| formula | symmetry | method | result |
|---|---|---|---|
| Bi2F11Y | Ibam | r2SCAN | real relative permittivity (n² − k²) at 633 nm 1.5; imaginary part of the relative permittivity at 633 nm 0.03 |
| CaCu4Ag | F-43m | r2SCAN | PDOS(E_F) of calcium 3d orbitals per eV per atom of Ca 0.43; PDOS(E_F) of copper 3d orbitals per eV per atom of Cu 0.13; PDOS(E_F) of silver 4d orbitals per eV per atom of Ag 0.026 |
| NiSe4Zr2 | C2/m | HSE06 | maximum absolute local magnetic moment on Ni (atomic-sphere integration) 0.98 Bohr magnetons |
| SrPt4Bi12 | Im-3 | r²SCAN+rVV10 | spectral reflectance R(λ) at 450 nm 56 %; spectral reflectance R(λ) at 550 nm 61 %; spectral reflectance R(λ) at 633 nm 62 %; spectral reflectance R(λ) at 650 nm 62 % |
| Br4LiTl | I-4 | r²SCAN+rVV10 | nearest-neighbour Li–Br distance 2.50 angstrom; nearest-neighbour Tl–Br distance 2.60 angstrom |
| Sc(NH3)Cl3 | P-1 | r²SCAN+rVV10 | calculated energy band gap 4.2 eV |
| Cr4MnV3 | P4/mmm | r2SCAN | real relative permittivity (n² − k²) at 633 nm 17; imaginary part of the relative permittivity at 633 nm 26 |
| ZrPt9In2 | P4/mmm | r2SCAN | mean interband ε″ (800–2500 nm) 32 |
| Au3Cs3Tl | C2/m | r2SCAN | Bader volume averaged over Cs sites 39.2 Å3; Bader volume averaged over Au sites 37.8 Å3; Bader volume averaged over Tl sites 31.2 Å3 |
| CuKPu2Te4 | Cmcm | r²SCAN+rVV10 | nearest-neighbour Cu–Te distance 2.63 angstrom; nearest-neighbour Pu–Te distance 3.07 angstrom; nearest-neighbour K–Te distance 3.45 angstrom |
| Cu2Ni3Sc | P6/mmm | r2SCAN | spectral reflectance R(λ) at 450 nm 49 %; spectral reflectance R(λ) at 550 nm 58 %; spectral reflectance R(λ) at 633 nm 65 %; spectral reflectance R(λ) at 650 nm 66 % |
| MoNiSi | Pnma | r2SCAN | mean interband ε″ (800–2500 nm) 40 |